First-principles data

When rhombohedral TlNdSe$_2$ (space group #166) is calculated with HSE, the intrinsic Seebeck coefficient at 900 K with DOS scattering is 893 uV/K.

When Nb3Sb2Te5 (space group I-43m) is calculated with r2SCAN + SOC (remark: The undoped crystal's own electrons and holes change the coefficient by 10 μV/K or more up to 10¹⁹ per cm³ at 900 K, and the second set's often at heavier doping and lower temperature too. Those values hang on the gap, and on giving electrons and holes the same relaxation time. r2SCAN usually makes a gap too narrow. HSE06 gives these bands a gap of 1.17 eV), the intrinsic Seebeck coefficient at 600 K with DOS scattering is -450 uV/K and the intrinsic Seebeck coefficient at 900 K with DOS scattering is -164 uV/K.

When monoclinic RbAuI$_3$ (space group #12) is calculated with HSE06 + SOC, the intrinsic Seebeck coefficient at 600 K with DOS scattering is -468 uV/K and the intrinsic Seebeck coefficient at 900 K with DOS scattering is -376 uV/K.

When CaMg2As2 (space group P-3m1) is calculated with HSE06 + SOC, the intrinsic Seebeck coefficient at 900 K with DOS scattering is 316 uV/K.

We ran r2SCAN + SOC on η-TiNi$_3$ (remark: The undoped crystal's own electrons and holes change the coefficient by 10 μV/K or more up to 10²¹ per cm³ at 300 K, up to 10²¹ at 600 K and up to 10²¹ at 900 K, and the second set's often at heavier doping and lower temperature too. Those values, of which some even have their sign reversed, hang on the overlap, and on giving electrons and holes the same relaxation time. HSE06 gives these bands no gap) and found that its intrinsic Seebeck coefficient at 300 K with DOS scattering is 46 uV/K, its intrinsic Seebeck coefficient at 600 K with DOS scattering is 89 uV/K and its intrinsic Seebeck coefficient at 900 K with DOS scattering is 84 uV/K.

When alpha-SnO is calculated with HSE06 + SOC, the intrinsic Seebeck coefficient at 300 K with DOS scattering is -480 uV/K, the intrinsic Seebeck coefficient at 600 K with DOS scattering is -272 uV/K and the intrinsic Seebeck coefficient at 900 K with DOS scattering is -204 uV/K.

We ran HSE06 + SOC on orthorhombic YNbRh$_2$Sb$_2$ (space group #31) and found that its intrinsic Seebeck coefficient at 600 K with DOS scattering is 105 uV/K and its intrinsic Seebeck coefficient at 900 K with DOS scattering is 97 uV/K.

We ran HSE06 + SOC on tetragonal InAlTe$_2$ (space group #140) and found that its intrinsic Seebeck coefficient at 300 K with DOS scattering is -52 uV/K, its intrinsic Seebeck coefficient at 600 K with DOS scattering is -44 uV/K and its intrinsic Seebeck coefficient at 900 K with DOS scattering is -41 uV/K.